First-principles data

dangling-bond center Ga2In≡As• with added Cl near the interface of Al$_{2}$O$_{3}$-capped In$_{0.5}$Ga$_{0.5}$As(110), 0.6 Å deep in In$_{0.5}$Ga$_{0.5}$As, from interface 1 at its top (110) face bordering Al$_{2}$O$_{3}$ / HSE06 (remark: one site in one model; the defect moves or rebonds away from this site; the site was built around H, so may be tight; a lower structure may be missing; the passivant doesn't stay bonded at the defect; not checked against measurements) / binding energy (positive if bound) relative to a free Cl atom (charge 0 before and after) 2.39 eV / binding energy (positive if bound) relative to a free Cl atom (Fermi level at the VBM of In0.5Ga0.5As) 2.39 eV / binding energy (positive if bound) relative to a free Cl atom (Fermi level at mid-gap of In0.5Ga0.5As) 2.14 eV
H$_{2}$O$_{2}$/hydroxylated β-Ga$_{2}$O$_{3}$(010) with terminal and bridging OH coverages of 5.8 and 5.8 nm⁻² respectively, undissociated, 0.73 molecules/nm² / r²SCAN+rVV10 (remark: not checked against measurements) / adsorption energy (negative if bound) -1.23 eV